{"compound": "trigonal strontium lead silicide (SrPb2Si2)", "space_group": "P-3m1", "system": "keeping the SrAl2Si2 lattice", "method": "DFT (PBEsol)", "density of states N(E) averaged over approximately E_F ± 0.2 eV [states/eV per atom]": 0.477, "polarization-averaged intraband plasma energy [eV]": 4.891, "direction-averaged ρλ [10⁻¹⁶ Ω m²]": 14.71, "ab-plane ρ × λ [10⁻¹⁶ Ω m²]": 20.59}
{"compound": "orthorhombic trinickel aluminide (Ni3Al)", "space_group": "Pmmn", "system": "keeping the Cu3Al lattice", "method": "DFT (PBEsol)", "density of states N(E) averaged over approximately E_F ± 0.2 eV [states/eV per atom]": 1.357}
{"compound": "indium gallium telluride (InGaTe2)", "system": "free-standing 2D crystal", "method": "r2SCAN meta-GGA", "remark": "doubtful", "electron affinity χ [eV]": 4.0}
{"compound": "orthorhombic lanthanum tantalate", "system": "under +4.5% shear between [100] and [010]", "method": "PET-OMAD-S+D3(BJ) (machine-learned potential)", "elastic strain energy [meV per atom]": 4.356, "shear stress τ [GPa]": 2.271}